Relaxed structures from a DFT study of these cases:
- an O vacancy with added F near the interface of Al2O3 on In-terminated InP(001)
- an O vacancy near the interface of Al2O3 on In-terminated InP(001)

They can include metastable forms and reference structures, such as a clean host or a free molecule. Learned potentials proposed many of the starting structures, and made any amorphous part.

A periodic cell (Al58FH2In56O97P48, charge +1), relaxed in r2SCAN:
262
Lattice="11.8136 0 0 0 11.8136 0 0.3338 0.4991 31.6408" pbc="T T T"
In 6.466 5.716 0.002
In 0.518 0.132 0.072
O 7.909 10.852 0.108
In 8.997 3.053 0.15
In 2.769 3.311 0.216
In 11.511 6.302 0.169
In 6.078 0.04 0.423
In 8.94 9.235 0.916
In 2.95 9.085 1.005
P 4.527 4.759 1.542
P 7.42 1.781 1.7
P 10.297 4.65 1.696
P 1.555 1.72 1.819
P 1.364 7.41 1.846
P 7.324 7.493 1.763
P 10.659 10.788 1.864
P 4.562 10.645 2.037
In 5.904 3.283 3.137
In 8.975 0.316 3.2
In 11.834 3.205 3.183
In 3.075 6.075 3.214
In 8.855 6.099 3.249
In 0.059 9.115 3.314
In 2.985 0.339 3.383
In 5.987 8.996 3.365
P 4.55 1.789 4.743
P 10.377 1.785 4.748
P 1.554 4.629 4.688
P 7.387 4.649 4.738
P 10.369 7.588 4.714
P 7.512 10.58 4.684
P 4.43 7.591 4.781
P 1.562 10.568 4.793
In 6.01 0.236 6.165
In 11.85 0.259 6.187
In 3.015 3.197 6.214
In 8.891 3.214 6.223
In 0.083 6.133 6.16
In 5.952 6.135 6.225
In 8.937 9.097 6.196
In 3.015 9.107 6.268
P 1.535 1.714 7.681
P 7.444 1.709 7.7
P 4.477 4.669 7.708
P 10.402 4.686 7.675
P 1.52 7.612 7.694
P 7.438 7.637 7.678
P 4.521 10.599 7.687
P 10.396 10.58 7.681
In 11.868 3.194 9.143
In 8.93 6.168 9.141
In 3.015 0.244 9.152
In 8.924 0.233 9.162
In 5.965 3.194 9.16
In 3.004 6.148 9.161
In 5.97 9.106 9.162
In 11.858 9.098 9.152
P 4.483 1.727 10.641
P 10.409 1.71 10.641
P 1.508 4.693 10.636
P 7.45 4.693 10.626
P 4.498 7.607 10.642
P 1.514 10.585 10.63
P 7.449 10.571 10.65
P 10.399 7.622 10.655
In 11.857 0.225 12.14
In 5.988 0.267 12.095
In 2.996 3.222 12.073
In 8.945 3.226 12.074
In 11.86 6.145 12.144
In 5.991 6.156 12.133
In 2.972 9.07 12.055
In 8.911 9.084 12.116
P 4.465 10.551 13.479
P 1.504 1.788 13.573
P 7.48 1.771 13.556
P 4.483 4.661 13.585
P 10.396 4.655 13.641
P 1.518 7.643 13.626
P 7.495 7.592 13.649
P 10.352 10.558 13.625
In 3.034 0.272 14.886
In 5.971 3.185 15.04
In 3.006 6.134 15.04
In 5.988 9.176 14.964
In 8.913 0.298 15.062
In 11.852 3.192 15.144
In 11.761 9.023 15.11
In 8.937 6.075 15.174
P 4.66 1.467 16.439
P 4.616 7.584 16.446
P 1.435 10.729 16.355
P 7.273 10.78 16.47
P 1.525 4.728 16.61
P 10.395 1.684 16.663
P 7.418 4.575 16.653
P 10.473 7.459 16.744
In 3.197 3.117 17.517
In 2.981 9.106 17.466
In 8.8 9.132 17.551
In 6.32 6.44 17.982
In 11.988 12.097 18.109
In 8.818 3.005 18.2
O 1.469 7.966 18.363
In 6.041 0.338 18.478
In 0.398 6.211 18.479
O 7.282 8.124 18.615
F 1.437 2.062 18.828
O 4.416 3.328 19.147
O 7.772 1.399 19.156
H 9.604 4.082 19.302
O 2.66 10.151 19.309
O 8.596 10.26 19.365
O 4.264 0.685 19.74
O 3.344 5.981 19.663
Al 1.295 9.012 19.754
O 5.613 10.268 19.817
O 0.651 4.6 19.906
Al 7.117 9.306 19.939
Al 4.569 4.826 20.015
O 6.048 5.815 19.98
O 11.405 9.376 20.009
O 11.491 11.835 20.07
Al 1.053 2.956 20.313
Al 10.061 10.677 20.347
Al 3.948 10.848 20.331
O 11.662 6.947 20.607
Al 4.347 2.214 20.75
Al 7.919 1.408 20.97
O 11.344 2.473 21.001
O 6.207 2.168 21.116
Al 3.038 6.789 21.144
O 2.22 8.308 21.098
O 2.55 2.904 21.207
O 9.491 0.444 21.354
Al 0.376 5.508 21.403
O 7.111 8.234 21.393
Al 10.919 8.344 21.505
O 4.69 3.988 21.586
Al 6.158 6.71 21.554
O 9.519 9.541 21.606
O 8.48 3.052 21.706
Al 11.311 0.825 21.862
O 3.144 10.622 21.984
Al 6.649 3.657 22.137
O 2.05 5.624 22.117
O 4.488 6.883 22.137
O 7.253 11.935 22.133
Al 10.196 3.264 22.153
O 4.225 1.141 22.336
O 10.866 4.887 22.409
O 1.203 0.893 22.545
Al 3.015 4.058 22.595
O 6.858 5.421 22.561
O 9.823 7.382 22.634
Al 2.121 9.231 22.63
Al 8.425 8.558 22.689
O 0.301 9.043 22.682
Al 5.898 1.037 22.825
Al 8.896 11.502 23.029
Al 2.808 12.094 23.009
O 10.797 11.443 23.224
O 10.926 2.251 23.42
O 6.43 2.648 23.575
Al 10.179 6.025 23.672
O 1.557 3.702 23.754
O 2.842 8.083 23.79
O 4.098 4.72 23.875
O 8.494 9.967 23.868
Al 1.01 2.01 23.977
Al 3.771 6.54 23.997
O 7.568 7.685 24.022
Al 11.731 10.204 23.992
O 8.753 1.108 24.154
O 1.754 10.325 24.23
Al 7.147 6.005 24.264
O 8.864 5.171 24.442
O 2.74 1.209 24.545
O 6.086 0.404 24.583
O 11.671 6.343 24.595
Al 7.249 1.721 24.817
Al 1.127 5.082 24.876
O 5.281 6.831 24.854
Al 10.225 1.614 25.107
Al 8.131 8.934 25.3
Al 2.366 8.962 25.259
O 12.014 1.4 25.412
Al 4.983 4.499 25.39
O 6.719 4.731 25.42
O 2.564 5.934 25.385
O 10.953 9.543 25.417
O 6.324 9.544 25.579
O 9.408 7.561 25.749
Al 8.455 4.113 25.901
Al 11.328 7.748 25.884
O 10.158 3.302 25.964
Al 3.648 1.357 26.072
O 4.573 2.917 26.129
Al 5.375 8.147 26.061
Al 6.037 11.214 26.059
O 7.766 2.483 26.257
O 1.002 4.248 26.449
O 1.209 8.3 26.383
O 3.697 8.728 26.366
O 9.682 0.445 26.483
O 4.52 11.771 26.739
O 8.553 9.701 26.901
Al 10.228 10.502 26.896
Al 0.712 0.952 27.003
O 4.465 5.287 27.001
Al 11.366 3.571 27.244
Al 2.586 5.056 27.151
O 11.066 6.512 27.2
Al 9.3 6.625 27.243
O 6.541 7.427 27.238
O 12.031 11.148 27.238
O 2.352 1.413 27.312
O 8.618 5.027 27.44
O 6.896 12.066 27.398
Al 8.385 1.267 27.598
Al 2.568 8.06 27.754
Al 4.789 3.61 27.898
O 11.498 1.974 28.042
O 1.897 6.399 28.108
Al 5.534 6.298 28.262
Al 7.631 8.839 28.261
O 3.047 3.763 28.372
O 10.782 9.409 28.421
O 4.132 7.512 28.535
Al 5.359 12.124 28.538
O 4.863 2.035 28.618
O 6.136 4.598 28.64
Al 12.058 6.113 28.567
O 6.053 9.665 28.605
O 8.82 7.458 28.663
O 8.549 2.657 28.764
O 11.647 4.409 28.821
Al 0.385 10.345 28.777
Al 3.043 1.89 28.945
Al 7.866 4.236 28.914
O 1.976 9.496 28.857
O 9.199 12.1 29.027
O 3.662 11.917 29.338
Al 10.64 1.208 29.426
Al 5.149 8.532 29.564
Al 9.99 8.386 29.684
O 11.448 7.096 29.811
O 8.445 9.524 29.769
O 6.111 7.077 29.917
O 11.78 11.697 29.898
Al 2.999 10.476 29.975
Al 8.036 11.195 30
O 6.433 12 30.015
O 1.725 2.136 30.148
Al 0.558 3.482 30.18
O 8.119 4.828 30.612
O 10.902 2.471 30.73
O 4.153 9.347 30.713
H 4.289 2.998 30.863
O 1.279 4.735 31.188
O 10.376 8.451 31.432
O 2.101 10.819 31.438

A periodic cell (Al58FH2In56O97P48, charge +1), relaxed in r2SCAN:
262
Lattice="11.8136 0 0 0 11.8136 0 0.3338 0.4991 31.6408" pbc="T T T"
In 0.564 0.163 0.123
In 8.961 3.111 0.112
In 2.804 3.371 0.248
In 11.49 6.355 0.164
O 7.894 10.848 0.161
In 6.066 0.048 0.476
In 2.973 9.079 0.983
In 8.944 9.254 0.987
P 4.564 4.805 1.531
P 7.436 1.805 1.68
P 10.297 4.667 1.669
P 1.6 1.749 1.83
P 1.378 7.418 1.821
P 7.33 7.51 1.8
P 10.692 10.797 1.869
P 4.559 10.629 2.056
In 5.924 3.296 3.123
In 8.99 0.327 3.184
In 11.832 3.212 3.163
In 3.078 6.074 3.205
In 8.87 6.085 3.252
In 0.087 9.108 3.314
In 2.995 0.331 3.4
In 5.986 8.993 3.396
P 4.59 1.773 4.718
P 10.408 1.765 4.726
P 1.579 4.603 4.659
P 7.419 4.62 4.73
P 10.404 7.562 4.694
P 7.549 10.564 4.659
P 4.444 7.556 4.779
P 1.59 10.54 4.791
In 6.042 0.203 6.146
In 0.111 6.093 6.143
In 11.865 0.222 6.176
In 3.038 3.162 6.188
In 8.918 3.171 6.213
In 5.974 6.093 6.216
In 8.962 9.061 6.175
In 3.035 9.066 6.27
P 1.576 1.658 7.642
P 10.457 4.618 7.642
P 7.481 7.581 7.644
P 7.49 1.645 7.676
P 4.514 4.604 7.68
P 1.557 7.546 7.674
P 4.571 10.543 7.654
P 10.427 10.524 7.657
In 3.055 0.179 9.111
In 0.098 3.115 9.125
In 5.998 3.114 9.13
In 3.043 6.072 9.141
In 8.974 6.09 9.094
In 6.011 9.037 9.138
In 11.883 9.023 9.124
In 8.954 0.158 9.153
P 4.537 1.628 10.603
P 10.463 1.616 10.611
P 1.581 4.582 10.607
P 7.511 4.596 10.562
P 4.559 7.512 10.602
P 10.447 7.515 10.604
P 1.571 10.498 10.561
P 7.489 10.48 10.63
In 8.977 3.12 12.035
In 3.015 8.977 11.993
In 3.072 3.112 12.061
In 6.068 6.045 12.077
In 11.915 6.027 12.09
In 8.954 8.958 12.071
In 11.918 11.922 12.094
In 6.006 11.967 12.084
P 7.53 1.64 13.512
P 1.581 1.656 13.522
P 4.619 4.527 13.55
P 1.588 7.522 13.534
P 4.485 10.423 13.459
P 10.45 10.382 13.53
P 10.434 4.552 13.571
P 7.536 7.473 13.611
In 3.149 6.075 14.911
In 5.995 9.016 14.937
In 3.019 11.906 14.9
In 8.999 11.928 14.939
In 11.812 2.986 15.04
In 6.073 3.04 15.06
In 9.052 6.016 15.134
In 11.838 8.853 15.073
P 1.699 4.536 16.332
P 4.76 1.254 16.407
P 1.478 10.504 16.364
P 7.35 10.591 16.37
P 10.611 1.29 16.488
P 4.663 7.44 16.489
P 7.575 4.471 16.675
P 10.596 7.288 16.717
In 3.229 2.877 17.392
In 8.922 8.994 17.484
In 3.128 9.056 17.619
In 8.997 2.642 17.81
In 6.384 6.282 18.016
In 1.022 5.891 18.325
O 1.537 7.864 18.37
In 11.886 11.198 18.436
In 6.267 11.975 18.387
O 9.823 10.643 18.497
F 1.503 2.566 18.704
O 7.343 8.015 18.654
H 10.329 3.211 18.961
O 7.779 1.524 19.14
O 4.417 3.165 19.081
O 2.354 10.225 19.28
O 2.999 5.854 19.645
Al 11.861 2.753 19.686
O 4.877 9.455 19.664
O 7.341 10.639 19.746
O 4.567 0.444 19.82
O 11.898 0.878 19.847
Al 1.242 8.782 19.826
O 0.326 4.593 19.858
Al 6.566 9.066 19.867
Al 4.216 4.647 19.965
O 5.704 5.674 20.005
Al 9.081 10.805 20.065
O 11.698 9.784 20.187
Al 3.754 10.689 20.266
O 11.827 7.248 20.637
Al 4.559 2.075 20.653
Al 7.913 1.607 20.925
O 9.445 0.434 21.123
O 6.236 2.583 21.118
O 2.355 8.364 21.133
Al 2.887 6.743 21.154
O 9.282 9.438 21.152
O 11.228 2.609 21.312
Al 12.02 5.631 21.291
O 3.676 3.617 21.365
O 6.87 8.118 21.382
Al 10.908 8.621 21.436
Al 5.965 6.596 21.523
Al 11.418 0.813 21.596
O 8.583 3.123 21.83
O 3.061 10.725 21.971
O 1.855 5.642 22.125
O 4.323 6.715 22.149
O 7.279 0.442 22.186
O 4.274 1.192 22.314
Al 6.967 3.701 22.317
Al 10.229 3.442 22.444
O 10.763 5.12 22.422
O 1.223 1.083 22.541
Al 8.324 8.598 22.496
O 6.782 5.437 22.588
O 9.84 7.608 22.605
Al 2.096 9.318 22.619
O 0.28 9.17 22.723
Al 2.867 4.242 22.785
Al 2.798 0.376 23.011
Al 5.87 1.111 22.995
O 10.823 11.59 23.04
Al 8.929 11.683 22.977
O 8.523 10.06 23.642
O 6.473 2.709 23.677
Al 10.131 6.28 23.712
O 10.929 2.609 23.786
O 2.86 8.206 23.8
O 1.537 3.771 23.855
O 4.153 4.779 23.857
Al 0.913 2.1 24.015
Al 3.763 6.643 24.023
O 7.603 7.781 23.96
Al 11.738 10.389 23.964
O 8.837 1.17 24.226
O 1.76 10.473 24.229
Al 7.089 6.141 24.282
O 8.853 5.272 24.428
O 2.796 1.279 24.557
O 11.664 6.488 24.612
O 6.131 0.46 24.668
O 5.315 6.971 24.785
Al 7.322 1.75 24.902
Al 1.059 5.202 24.916
Al 2.388 9.118 25.247
Al 8.197 9.066 25.165
Al 10.244 1.766 25.271
O 2.557 6.004 25.334
Al 5.004 4.498 25.384
O 6.716 4.832 25.421
O 10.949 9.722 25.392
O 12.028 1.355 25.452
O 6.377 9.645 25.514
O 9.461 7.66 25.656
Al 8.457 4.236 25.932
Al 11.365 7.896 25.867
Al 5.41 8.268 26.02
Al 3.669 1.403 26.098
O 4.606 2.954 26.15
O 10.149 3.429 26.14
Al 6.078 11.261 26.155
O 7.795 2.595 26.296
O 3.728 8.836 26.339
O 1.232 8.44 26.366
O 0.996 4.362 26.488
O 9.689 0.575 26.596
O 8.58 9.807 26.806
O 4.55 11.834 26.79
O 4.468 5.358 26.947
Al 10.253 10.621 26.91
Al 0.755 1.022 27.056
Al 2.602 5.141 27.152
O 11.086 6.659 27.197
Al 9.322 6.752 27.19
O 6.555 7.514 27.181
O 2.389 1.497 27.341
Al 11.399 3.677 27.343
O 12.055 11.229 27.284
O 8.589 5.185 27.44
O 6.931 12.18 27.448
Al 8.394 1.405 27.7
Al 2.597 8.165 27.733
Al 4.8 3.695 27.91
O 11.552 2.062 28.09
O 1.915 6.507 28.07
Al 5.549 6.403 28.223
Al 7.648 8.961 28.186
O 3.065 3.86 28.374
O 10.777 9.515 28.419
O 4.155 7.599 28.499
O 6.039 9.765 28.482
O 4.887 2.13 28.647
O 6.121 4.716 28.633
Al 12.08 6.241 28.564
O 8.832 7.587 28.598
Al 5.375 12.218 28.583
O 8.499 2.811 28.818
O 2.009 9.578 28.85
Al 0.407 10.403 28.804
Al 7.854 4.397 28.927
O 11.673 4.54 28.883
Al 3.067 1.987 28.986
O 9.215 12.263 29.136
O 3.677 12.016 29.375
Al 10.72 1.272 29.483
Al 5.182 8.637 29.507
Al 9.971 8.484 29.67
O 8.431 9.641 29.695
O 11.502 7.248 29.801
O 6.153 7.197 29.872
O 11.824 11.746 29.936
Al 3.027 10.556 29.981
Al 8.063 11.291 30.053
O 6.441 12.05 30.052
O 1.727 2.218 30.159
Al 0.58 3.574 30.234
O 8.122 4.971 30.615
O 10.924 2.561 30.748
O 4.207 9.436 30.68
H 4.264 3.035 30.842
O 1.319 4.816 31.23
O 10.288 8.468 31.422
O 2.123 10.842 31.445
In 6.794 6.336 31.633

A periodic cell (Al58FH2In56O97P48, charge +1), relaxed in r2SCAN:
262
Lattice="11.8136 0 0 0 11.8136 0 0.3338 0.4991 31.6408" pbc="T T T"
In 0.531 0.174 0.076
In 8.986 3.103 0.142
O 7.911 10.866 0.121
In 2.777 3.359 0.219
In 11.503 6.345 0.154
In 6.082 0.053 0.446
In 8.943 9.258 0.948
In 2.953 9.101 0.986
P 4.553 4.78 1.531
P 7.439 1.797 1.693
P 10.312 4.672 1.685
P 1.583 1.741 1.812
P 1.38 7.418 1.827
P 7.336 7.505 1.779
P 10.684 10.799 1.862
P 4.569 10.639 2.04
In 5.92 3.288 3.132
In 8.992 0.32 3.198
In 11.842 3.208 3.175
In 3.085 6.075 3.207
In 8.871 6.095 3.254
In 0.078 9.111 3.31
In 2.997 0.337 3.383
In 5.991 8.993 3.38
P 4.581 1.772 4.731
P 10.409 1.768 4.744
P 1.582 4.608 4.676
P 7.417 4.628 4.735
P 10.402 7.569 4.707
P 7.542 10.562 4.674
P 4.451 7.564 4.784
P 1.592 10.545 4.787
In 6.036 0.208 6.161
In 11.874 0.222 6.187
In 3.039 3.166 6.207
In 8.916 3.183 6.225
In 0.109 6.1 6.157
In 5.977 6.102 6.228
In 8.961 9.067 6.191
In 3.036 9.076 6.273
P 1.578 1.659 7.669
P 7.485 1.658 7.694
P 4.517 4.614 7.701
P 10.446 4.635 7.669
P 1.557 7.559 7.691
P 7.481 7.589 7.671
P 10.431 10.528 7.677
P 4.564 10.551 7.679
In 11.901 3.118 9.136
In 8.971 6.11 9.138
In 3.058 0.187 9.151
In 8.959 0.173 9.165
In 5.999 3.129 9.159
In 3.042 6.084 9.158
In 11.886 9.03 9.151
In 6.012 9.051 9.161
P 4.544 1.643 10.646
P 10.456 1.628 10.641
P 1.572 4.586 10.616
P 7.507 4.61 10.609
P 4.554 7.53 10.626
P 1.559 10.509 10.607
P 10.448 7.539 10.661
P 7.495 10.501 10.653
In 3.016 8.989 12.029
In 3.05 3.124 12.085
In 8.974 3.126 12.079
In 11.908 6.01 12.117
In 6.052 6.068 12.112
In 8.963 9.013 12.122
In 11.907 11.94 12.139
In 6.04 11.995 12.125
P 4.492 10.458 13.475
P 1.573 1.666 13.572
P 7.549 1.664 13.595
P 4.578 4.55 13.571
P 10.461 4.519 13.63
P 1.6 7.489 13.557
P 7.54 7.506 13.632
P 10.414 10.465 13.632
In 3.057 11.951 14.937
In 3.131 6.054 15.003
In 11.86 8.867 15.023
In 6 9.063 14.952
In 11.856 2.981 15.15
In 6.023 3.072 15.08
In 8.99 5.961 15.117
In 9.018 12.036 15.134
P 1.559 10.429 16.332
P 7.274 10.691 16.417
P 4.714 1.34 16.489
P 1.634 4.561 16.463
P 4.696 7.463 16.488
P 7.53 4.472 16.649
P 10.501 7.365 16.676
P 10.611 1.431 16.768
In 3.152 2.907 17.542
In 8.843 9.095 17.496
In 3.18 9.003 17.704
In 6.482 6.369 17.97
In 9.057 2.936 18.115
In 0.538 6.078 18.165
In 11.796 11.103 18.228
O 1.527 7.857 18.401
In 6.231 0.294 18.51
O 9.774 10.696 18.541
O 7.366 8.113 18.67
F 1.435 2.176 18.876
O 7.872 1.513 19.185
O 4.36 3.226 19.185
H 9.761 4.078 19.219
O 2.362 10.223 19.276
O 3.331 5.943 19.665
O 4.891 9.504 19.684
O 4.439 0.499 19.835
Al 1.232 8.814 19.836
O 7.359 10.715 19.791
O 0.546 4.763 19.89
Al 6.586 9.144 19.903
Al 4.544 4.771 19.969
O 6.026 5.771 19.966
O 11.709 9.902 20.122
Al 9.099 10.898 20.147
Al 1.013 3.095 20.294
Al 3.736 10.719 20.277
O 11.781 7.364 20.613
Al 4.335 2.152 20.749
Al 7.912 1.587 20.979
O 11.34 2.483 21.01
O 6.184 2.224 21.134
Al 3.065 6.799 21.127
O 2.34 8.357 21.134
O 9.57 0.495 21.234
O 2.494 2.964 21.231
O 9.305 9.54 21.244
Al 0.33 5.794 21.317
O 6.937 8.207 21.399
Al 6.079 6.665 21.546
Al 10.889 8.705 21.455
O 4.665 4.03 21.591
O 8.465 3.179 21.699
O 3.057 10.701 21.985
Al 10.181 3.458 22.096
Al 6.564 3.733 22.147
O 1.99 5.706 22.085
Al 11.199 1.048 22.186
O 4.451 6.865 22.181
O 7.332 12.133 22.207
O 10.828 5.097 22.309
O 4.196 1.195 22.377
Al 2.984 4.144 22.571
O 6.839 5.46 22.577
O 9.855 7.613 22.602
Al 8.334 8.613 22.555
Al 2.103 9.298 22.626
O 1.14 0.958 22.669
O 0.28 9.248 22.698
Al 5.882 1.125 22.852
Al 8.832 11.632 23.134
Al 2.778 12.123 23.05
O 10.799 2.395 23.405
O 10.694 11.565 23.352
O 6.387 2.738 23.598
Al 10.16 6.226 23.643
O 8.489 10.012 23.745
O 1.545 3.8 23.773
O 2.831 8.18 23.808
O 4.066 4.781 23.883
Al 3.761 6.618 24
O 7.586 7.752 23.977
Al 11.752 10.356 24.045
Al 1.16 2.109 24.087
O 8.708 1.219 24.24
Al 7.145 6.088 24.25
O 1.78 10.459 24.271
O 8.885 5.285 24.415
O 6.066 0.485 24.606
O 2.771 1.294 24.582
O 11.677 6.463 24.564
O 5.288 6.908 24.836
Al 7.187 1.839 24.875
Al 1.114 5.194 24.874
Al 10.201 1.738 25.146
Al 8.165 9.001 25.229
Al 2.391 9.073 25.27
O 12.004 1.525 25.414
Al 4.995 4.56 25.37
O 6.732 4.812 25.404
O 2.557 6.032 25.386
O 10.958 9.644 25.428
O 6.35 9.618 25.534
O 9.437 7.641 25.701
Al 8.466 4.22 25.886
Al 11.355 7.848 25.87
O 10.16 3.41 25.975
Al 5.396 8.227 26.037
Al 3.691 1.421 26.112
O 4.621 2.973 26.122
Al 6.056 11.271 26.076
O 7.764 2.6 26.293
O 1 4.341 26.444
O 1.226 8.402 26.382
O 3.725 8.815 26.364
O 9.7 0.547 26.512
O 8.564 9.784 26.842
O 4.535 11.818 26.762
Al 10.233 10.593 26.903
Al 0.717 1.051 27.011
O 4.48 5.355 26.976
Al 2.6 5.139 27.141
O 11.089 6.604 27.179
Al 9.323 6.714 27.208
O 6.559 7.504 27.212
O 12.049 11.242 27.223
O 2.366 1.492 27.315
Al 11.369 3.672 27.255
O 8.631 5.125 27.427
O 6.914 12.155 27.395
Al 8.393 1.363 27.621
Al 2.591 8.14 27.749
Al 4.81 3.685 27.888
O 11.505 2.07 28.044
O 1.914 6.482 28.097
Al 5.555 6.376 28.243
Al 7.644 8.924 28.217
O 3.066 3.84 28.352
O 10.79 9.508 28.411
O 4.154 7.58 28.52
O 4.877 2.104 28.599
O 6.153 4.678 28.624
Al 12.075 6.205 28.556
O 8.842 7.55 28.62
O 6.054 9.746 28.553
Al 5.374 12.188 28.551
O 8.577 2.752 28.777
O 11.655 4.505 28.828
O 1.998 9.579 28.839
Al 0.408 10.428 28.76
Al 7.886 4.329 28.906
Al 3.059 1.975 28.958
O 9.207 12.19 29.047
Al 10.658 1.289 29.431
O 3.675 12.001 29.353
Al 5.174 8.61 29.538
Al 9.994 8.468 29.667
O 8.448 9.603 29.723
O 11.481 7.204 29.792
O 6.141 7.159 29.895
O 11.802 11.774 29.884
Al 3.018 10.548 29.972
Al 8.056 11.264 30.012
O 6.449 12.061 30.022
O 1.723 2.212 30.136
Al 0.561 3.558 30.185
O 8.132 4.908 30.605
O 10.911 2.546 30.729
O 4.18 9.42 30.691
H 4.261 3.048 30.817
O 1.292 4.803 31.19
O 10.338 8.479 31.42
O 2.107 10.856 31.431
In 6.805 6.282 31.632
